Calculated properties

When a surface Ga atom (bonded to H and 3 O; 1.0 Å below the adsorbate-free surface's top heavy atom) beside reacted SiH(NMe2)3 (split into C6H18N3Si (on O) and H (on Ga)) on a-InGaZnO4 with OH coverage of 6.9 nm⁻² (coverage 0.86 × 10¹⁴ cm⁻²) is calculated with PBEsol ΔSCF on r2SCAN+rVV10 geometries (remark: its lab check passed, but had no case like this; one small patch, and a learned potential made the glass; the surface is metastable, as it has a lower form; its calibration, in a metal, may not carry over; other products may be lower), the Ga 2p3/2 XPS binding energy referred to the vacuum level of the surface before adsorption and calibrated to a single measured peak is 1121.76 eV.